Calculated properties

aqueous [Sn(HPO4)(OH)3(H2O)2]⁻, octahedral, singlet, ligand bound by 1 phosphoryl O, protonated at phosphoryl O; ligand, in any protonation state: phosphate by ωB97M-V/SMD//B3LYP-D4 with no outer waters -> highest occupied orbital eigenvalue ε_H -10.077 eV, ε_LUMO (orbital may be diffuse) 0.356 eV, ΔG_solv (implicit solvent) -330.1 kJ/mol, dipole moment relative to the centre of mass 6.82 D
[Sn(C6H4O2)2]²⁻ dissolved in water, distorted seesaw, singlet, ligand bound by 4 phenolic O; ligand, in any protonation state: catecholate by ωB97M-V/SMD//B3LYP-D4 with no outer waters -> highest occupied orbital eigenvalue ε_H -7.028 eV, ε_LUMO (orbital may be diffuse) 1.058 eV, ΔG_solv (implicit solvent) -706.5 kJ/mol, dipole moment relative to the centre of mass 0.29 D
aqueous [WOF(OH)3]⁻, distorted trigonal bipyramidal, doublet by ωB97M-V/SMD//B3LYP-D4 with no outer waters -> highest occupied orbital eigenvalue ε_H -7.411 eV, ε_LUMO (orbital may be diffuse) 0.856 eV, ΔG_solv (implicit solvent) -287.2 kJ/mol, dipole moment relative to the centre of mass 6.27 D
aqueous [Ni(NH3)2(H2O)4]³⁺, octahedral, doublet by ωB97M-V/SMD//B3LYP-D4 with no outer waters -> highest occupied orbital eigenvalue ε_H -11.920 eV, ε_LUMO (orbital may be diffuse) -3.124 eV, ΔG_solv (implicit solvent) -1968.3 kJ/mol, dipole moment relative to the centre of mass 2.00 D